Calculations on a neutral interstitial H atom in bismuth tungstate in P4<sub>2</sub>/mnm, no. 136 (36-atom cell) with r²SCAN+D3(BJ) yield a total magnetic moment per cell of 1 Bohr magnetons and a largest on-site spin moment of 0.751 Bohr magnetons.
Calculations on substitutional Re on the Si site (site 2 of 2) in coesite (silica) (1 in 8) with DFT (r2SCAN) yield a total magnetic moment per cell of 1 Bohr magnetons and a largest on-site spin moment of 0.526 Bohr magnetons.
Calculations on substitutional Ru on the Ga site in InGaO<sub>3</sub> II (1 in 6) with AM05 yield a total magnetic moment per cell of 3.063 Bohr magnetons and a largest on-site spin moment of 2.191 Bohr magnetons.
With BEEF-vdW, we obtain for a neutral S vacancy (site 2 of 3) in Zr<sub>2</sub>TiS<sub>6</sub> in P-3m1, no. 164 (36-atom cell) (remark: doubtful: the moment doesn't fit the electron count, so bands are partly filled on this k-mesh) a total magnetic moment per cell of 1.772 Bohr magnetons and a largest on-site spin moment of 0.230 Bohr magnetons.
With HSE06+D3(BJ), we obtain for substitutional P on the Se site (site 4 of 4) in Ga<sub>3</sub>Se<sub>2</sub>S in P3m1, no. 156 (1 in 12) (remark: doubtful) a total magnetic moment per cell of 1 Bohr magnetons.
With BEEF-vdW, we obtain for substitutional vanadium on the Ni site in ilmenite-type nickel titanate (1 in 8) (remark: doubtful: the moment doesn't fit the electron count, so bands are partly filled on this k-mesh) a total magnetic moment per cell of 16.03 Bohr magnetons and a largest on-site spin moment of 2.063 Bohr magnetons.
Calculations on substitutional Se on the Mo site in wolframite-type nickel molybdate (1 in 4) with DFT (PBEsol) (remark: not the ground state) yield a total magnetic moment per cell of 8 Bohr magnetons and a largest on-site spin moment of 1.500 Bohr magnetons.
With DFT (PBEsol), we obtain for substitutional Ti on the vanadium site in Rb<sub>2</sub>CuVS<sub>4</sub> in Fddd, no. 70 (1 in 4) (remark: doubtful) a total magnetic moment per cell of 0.396 Bohr magnetons and a largest on-site spin moment of 0.054 Bohr magnetons.
Calculations on a neutral N vacancy in Al<sub>4</sub>CN<sub>2</sub>O in I-42m, no. 121 (40-atom cell) with DFT (PBEsol) (remark: doubtful) yield a total magnetic moment per cell of 0.259 Bohr magnetons and a largest on-site spin moment of 0.005 Bohr magnetons.
With DFT (r2SCAN), we obtain for substitutional Ge on the Fe site in ferric arsenate in Pmn2<sub>1</sub>, no. 31 (1 in 4) (remark: not the ground state) a total magnetic moment per cell of 14 Bohr magnetons and a largest on-site spin moment of 4.028 Bohr magnetons.
Calculations on Zr substituting for Bi (site 4 of 5) in Bi5SbTe9 in P3m1 (1 in 15) with r²SCAN+D3(BJ) (remark: doubtful: the moment doesn't fit the electron count, so bands are partly filled on this k-mesh) yield a total magnetic moment per cell of 0.875 Bohr magnetons and a largest on-site spin moment of 0.498 Bohr magnetons.
With r²SCAN+rVV10, we obtain for substitutional Cu on the Ge site in orthorhombic perovskite zinc metagermanate (1 in 8) a total magnetic moment per cell of 1 Bohr magnetons and a largest on-site spin moment of 0.554 Bohr magnetons.
Calculations on a neutral Zn vacancy (site 4 of 5) in MgZn<sub>5</sub>S<sub>3</sub>Te<sub>3</sub> in P3m1, no. 156 (36-atom cell) with DFT (PBEsol) (remark: doubtful: the moment doesn't fit the electron count, so bands are partly filled on this k-mesh) yield a total magnetic moment per cell of 0.518 Bohr magnetons and a largest on-site spin moment of 0.064 Bohr magnetons.
Calculations on substitutional Te on the Br site (site 4 of 5) in Y<sub>6</sub>NiBr<sub>10</sub> in P-1, no. 2 (1 in 20) with N12 yield a total magnetic moment per cell of 0.983 Bohr magnetons and a largest on-site spin moment of 0.130 Bohr magnetons.
With DFT (PBEsol), we obtain for substitutional Nb on the W site in tungsten dinitride in Fd-3m, no. 227 (1 in 8) (remark: doubtful) a total magnetic moment per cell of 0.142 Bohr magnetons and a largest on-site spin moment of 0.012 Bohr magnetons.
With MGGAC, we obtain for substitutional Hf on the In site (site 2 of 2) in In<sub>2</sub>Ga<sub>5</sub>P<sub>7</sub> in Cm, no. 8 (1 in 4) (remark: doubtful: the moment doesn't fit the electron count, so bands are partly filled on this k-mesh) a total magnetic moment per cell of 0.839 Bohr magnetons and a largest on-site spin moment of 0.354 Bohr magnetons.
With DFT (PBEsol), we obtain for substitutional Pt on the Bi site (site 2 of 2) in GeBi<sub>4</sub>Te<sub>7</sub> in P-3m1, no. 164 (1 in 12) (remark: doubtful: the moment doesn't fit the electron count, so bands are partly filled on this k-mesh) a total magnetic moment per cell of 0.876 Bohr magnetons and a largest on-site spin moment of 0.177 Bohr magnetons.
Calculations on a neutral interstitial Li atom in ZnCrPO<sub>5</sub> in P-1, no. 2 (32-atom cell) with DFT (PBEsol) (remark: doubtful) yield a total magnetic moment per cell of 0.215 Bohr magnetons and a largest on-site spin moment of 2.645 Bohr magnetons.
With DFT (PBEsol), we obtain for substitutional Sn on the Sb site (site 1 of 3) in In<sub>5</sub>GaP<sub>3</sub>Sb<sub>3</sub> in P3m1, no. 156 (1 in 9) (remark: doubtful) a total magnetic moment per cell of 0.345 Bohr magnetons and a largest on-site spin moment of 0.050 Bohr magnetons.
Calculations on substitutional Bi on the Cd site (next to 4 S) in Cd<sub>2</sub>Zn<sub>4</sub>S<sub>5</sub>Se in Pm, no. 6 (1 in 4) with DFT-LDA (remark: doubtful) yield a total magnetic moment per cell of 0.152 Bohr magnetons and a largest on-site spin moment of 0.035 Bohr magnetons.
With HSEsol, we obtain for a neutral Se vacancy in AgMnSe<sub>2</sub> in P-3m1, no. 164 (36-atom cell) a total magnetic moment per cell of 37.75 Bohr magnetons and a largest on-site spin moment of 4.450 Bohr magnetons.
Calculations on a neutral Te-on-Ni antisite defect in NiTeO<sub>4</sub> in P-1, no. 2 (36-atom cell) with DFT (PBEsol) (remark: doubtful: it relaxed to a cell whose proportions differ from the given one's by over 8%) yield a total magnetic moment per cell of 1.949 Bohr magnetons and a largest on-site spin moment of 1.401 Bohr magnetons.
Calculations on substitutional Ni on the Li site in Li<sub>2</sub>Ba<sub>2</sub>ZrS<sub>5</sub> in C2/m, no. 12 (1 in 6) with DFT (r2SCAN) yield a total magnetic moment per cell of 1 Bohr magnetons and a largest on-site spin moment of 0.917 Bohr magnetons.
Calculations on Fe substituting for Mo (next to 3 S and 3 Se) in MoSSe in P3m1 (1 in 12) with DD-RSH-CAM yield a total magnetic moment per cell of 2 Bohr magnetons and a largest on-site spin moment of 3.691 Bohr magnetons.
Calculations on substitutional vanadium on the S site in beta-gallium(II) sulfide (1 in 16) with MS-PBEl (remark: doubtful: the moment doesn't fit the electron count, so bands are partly filled on this k-mesh) yield a total magnetic moment per cell of 3.881 Bohr magnetons and a largest on-site spin moment of 2.891 Bohr magnetons.
Calculations on substitutional Fe on the Cr site in BaCrS<sub>2</sub> in P4/nmm, no. 129 (1 in 8) with SCAN+rVV10 yield a total magnetic moment per cell of 0.000 Bohr magnetons and a largest on-site spin moment of 3.561 Bohr magnetons.
With DFT (r2SCAN), we obtain for a neutral interstitial Ar atom in MgSc<sub>2</sub>VO<sub>6</sub> in P1, no. 1 (30-atom cell) a total magnetic moment per cell of 3 Bohr magnetons and a largest on-site spin moment of 0.816 Bohr magnetons.
Calculations on substitutional Ir on the Ni site in 2H-barium nickelate (1 in 6) with DFT (r2SCAN) yield a total magnetic moment per cell of 1.003 Bohr magnetons and a largest on-site spin moment of 0.714 Bohr magnetons.
With DFT (r2SCAN), we obtain for substitutional Se on the Cl site (site 4 of 4) in KMo<sub>2</sub>O<sub>2</sub>Cl<sub>7</sub> in C2/c, no. 15 (1 in 14) a total magnetic moment per cell of 3 Bohr magnetons and a largest on-site spin moment of 0.463 Bohr magnetons.
Calculations on a substitutional Be dopant (6-fold site) in α-boron in R-3m, no. 166 (8.33% Be) with MS0 yield a total magnetic moment per cell of 0.959 Bohr magnetons and a largest on-site spin moment of 0.272 Bohr magnetons.
With DFT (PBEsol), we obtain for substitutional Co on the Ag site in silver gallium telluride in I-42d, no. 122 (1 in 10) (remark: doubtful: the moment doesn't fit the electron count, so bands are partly filled on this k-mesh) a total magnetic moment per cell of 2.196 Bohr magnetons and a largest on-site spin moment of 1.612 Bohr magnetons.
With DFT (PBEsol), we obtain for a neutral Te vacancy (site 2 of 2) in Pb8S3SeTe4 in R-3m (32-atom cell) (remark: doubtful) a total magnetic moment per cell of 0.181 Bohr magnetons and a largest on-site spin moment of 0.013 Bohr magnetons.